DFT results

| crystal | symmetry | case | theory | remark | computed smallest valence-to-conduction band gap at the same k-point [eV] | lab value |
|---|---|---|---|---|---|---|
| tetragonal YSc₃Ga₃N₇ | I4mm, tetragonal | lattice fixed to that of YSc₃In₃N₇ | DFT (PBE) | doubtful: a control may not isolate what it is meant to, or may not be quite as described | 0.383 | - |
| monoclinic ordered Sn₀.₅Si₀.₅O₂ | C2, monoclinic | +1.5% strain along the [010] axis, no transverse cell relaxation | DFT (PBE) | - | 2.416 | - |
| orthorhombic bismuth selenide chloride | Pnma, orthorhombic | shear strain of +1.12% between the [010] and [001] directions | DFT-LDA | - | 1.578 | - |
| orthorhombic ordered Mg₀.₇₅Zn₀.₂₅O | Cmmm, orthorhombic | - | PBE+D3 | - | 3.283 | - |
| monoclinic ordered Sc₀.₇₅Al₀.₂₅N | Pm, monoclinic | - | DFT (PBEsol) | - | 1.546 | - |
| B3 aluminum monophosphide | - | 6 GPa | GW (G₀W₀@PBE) | - | 4.525 | AlP (zincblende, F-43m) at ambient pressure: smallest direct gap 3.62 eV (300 K, excitonic gap, photoluminescence) |
| zinc blende ZnS | F-43m, cubic | +1% biaxial strain parallel to (001) | PBE0@PBE | - | 4.191 | unstrained ZnS (cubic, F-43m): band gap 3.68 eV (298 K) |
| PbZnSSe | P63mc | on the lattice of PbCdSSe | r2SCAN meta-GGA | - | 1.364 | - |